Computed values

rev-vdW-DF2 run on the reaction AlF3* → AlF2* + F* on Rh(211) finished: stretched Al-F bond length in the TS geometry (bond breaking) = 2.56 Å, ν‡ (magnitude of the imaginary frequency, fixed slab) = 148 cm^-1, q_Bader(ads) at the TS = -0.07 e, ZPE correction to Ea,fwd = -0.03 eV